gaseous BrCl⁺, doublet, cation of: bromine monochloride
functional: ωB97X-D3(BJ)
d(Br–Cl): 2.030 Å